1:2 ordered perovskite barium magnesium niobium oxide; DFT-PBEsol; static ε_r 41; vs lab value: static permittivity 32 (complex perovskite, ceramic, microwave frequency)